DFT results

At the SOGGA level, MnCo3Ga2 in P-3m1 shows an electronic density of states near the Fermi level (within about 0.4 eV) of 0.685 states/eV per atom, a spin polarization P close to the Fermi level of 33.88 % and a max. atomic spin moment ms of 2.887 Bohr magnetons.
At the r2SCAN+rVV10 level, a sheet of W2Mo3S5Se5 in Cm (2 layers) (remark: doubtful) shows an electron affinity χ of 4.32 eV.